DFT results

| Formula | Space group | System | Theory | Remark | Magnetic moment per atom [Bohr magnetons per atom] |
|---|---|---|---|---|---|
| Co₄Ga | No. 87 | - | DFT (LDA) | - | 0.9 |
| Na2BaFeV2O8 | P-3m1 | - | hybrid DFT (HSE06) | - | 0.3 |
| Co₃FeNi₂ | No. 12 | - | DFT (r2SCAN) | - | 1.6 |
| AlMnSi | No. 129 | (001) slab, thickness t = 11.4 Å | DFT (LDA) | - | 0.6 |
| GdLa2O3 | - | (10-10) film, about 9 Å thick (on the ordered crystal's own axes), with Y for the outermost La | hybrid DFT (HSE06) | - | 1.2 |
| Au₂Co₃Mn₂NNi | No. 42 | - | hybrid DFT (HSE06) | - | 1.5 |
| Ca2MnO4 | Pbam | (010) surface, 13.9 Å film | DFT-PBEsol | - | 0.4 |
| HfS₆VZr | No. 8 | - | rVV10 | - | 0.1 |
| MnCo2Al | Fm-3m | (110) surface, 6.0 Å film | DFT (r2SCAN) | - | 1.5 |
| Ba₂MnO₆Po | No. 225 | (110) slab, thickness t = 8.7 Å | HSE12 | not the ground state | 0.3 |
| IrLa₂MgO₆ | No. 14 | - | r2SCAN+D3(BJ) | - | 0.1 |
| Ag₂Br₆Cr | No. 148 | two-dimensional crystal, 2-layer | optB88-vdW | doubtful: the smearing may have much effect on the result | 0.3 |
| Mn₂GeO₄ (manganese orthogermanate) | - | (010) thin film, thickness t ≈ 14 Å | DFT-PBEsol | not the ground state | 1.4 |
| Au₅Ir | No. 2 | - | DFT (LDA) | - | 0.0 |
| Ni₅Rh₄ | - | (100) thin film, parent-cubic {110} orientation, thickness of about 8 Å, with replacement of the outermost nickel by iron | hybrid DFT (HSE06) | - | 1.3 |
| AuFe₂Pd₈ | - | (001) thin film, ~12 Å thick, indexed on the ordered crystal's axes, outermost Pd replaced by Ni | DFT-PBEsol | - | 0.9 |